DFT results

- HfPd7 (Fm-3m): r2SCAN meta-GGA G 60.7 GPa, elastic modulus (E) 164 GPa, ν 0.35, ρ 12.5 g cm⁻³, bulk modulus 187 GPa, elastic anisotropy (universal index) 1.9
- RbSrTiBr6 (Cc): r2SCAN+U+rVV10 dNN(Ti–Br) 2.58 angstrom, dNN(Sr–Br) 3.09 angstrom, dNN(Rb–Br) 3.29 angstrom
- YMgInSn (Pmmm, No. 47): r2SCAN meta-GGA yttrium 4d occupation number per atom 2.5, occupied Y 4d band center relative to the Fermi level -2.23 eV, indium 5s occupation number per atom 1.3, occupied In 5s band center relative to the Fermi level -5.67 eV, indium 5p occupation number per atom 2.4, occupied In 5p band center relative to the Fermi level -2.81 eV
- ZnIn2SnSb4 (I-42m, No. 121): r2SCAN+rVV10 VBM-referenced center of mass of the occupied Sn 5s partial DOS -7.99 eV, tin 5p occupation number per atom 2.4, antimony 5s occupation number per atom 1.6, VBM-referenced center of mass of the occupied Sb 5s partial DOS -9.44 eV, antimony 5p occupation number per atom 3.7, VBM-referenced center of mass of the occupied Sb 5p partial DOS -2.66 eV
- MgNi2Ga3 (Cmcm): r2SCAN meta-GGA Fermi-level density of states 0.40 per eV per atom
- FeCo2Ni (I-4m2, No. 119): r2SCAN meta-GGA Fermi-level density of states 0.67 per eV per atom
- BaLaAgTe3 (P21/m, No. 11): r2SCAN+rVV10 average Bader charge of Ag 0.05 e, average Bader charge of Ba 1.42 e, average Bader charge of La 1.74 e, average Bader charge of Te -1.07 e
- C11H9ClN4OS2 (P-1, No. 2): r2SCAN+rVV10 dNN(C–Cl) 1.75 angstrom